Computed values

crystal  symmetry  method  result
CdTcO4Cl  C2/m  r2SCAN  average net Bader charge per Cd atom 1.38 e; average net Bader charge per Tc atom 2.64 e; average net Bader charge per O atom -0.86 e; average net Bader charge per Cl atom -0.60 e
LaHf4Se8  R-3m  r2SCAN+rVV10  closest Hf–Se contact distance 2.64 Å; closest La–Se contact distance 2.92 Å